Calculated properties

At the r2SCAN+rVV10 with HSE06 band edges level, Co2FeAl(110) [Fm-3m]/AlInAs2(100) [P-4m2] [zincblende (110)] (remark: this method failed a lab check: a barrier's change between two metals on one substrate) shows an electron barrier of 0.50 eV and a hole barrier of 0.90 eV.
At the r2SCAN+rVV10 level, Tl(0001)/monolayer HfS2 shows a unrelaxed work of separation of 0.553 J/m², a spacing of 2.939 Å, a work function of the contact of 3.585 eV and a change of vacuum level on adding the sheet of 1.458 eV.
According to r2SCAN+rVV10, BaSe(100) [Fm-3m] with a NiGe(001) [Pnma] overlayer has a shortest distance across of 2.55 Å and an interface dipole of 1.73 eV.
According to r2SCAN+rVV10, GaN(10-10) [P6_3mc] with a CaO2(001) [I4/mmm] overlayer has a work of separation of 0.88 J/m², a shortest distance across of 2.46 Å and an interface dipole of -0.69 eV.